DFT results

GdGe₂₆Si₂₆P (space group #160) | DFT-r2SCAN | volume 21.6 Å³/atom